With PBEsol, we obtain for La3Mn2Sb3O14 [R-3m] a heat of formation of -2.30 eV/atom.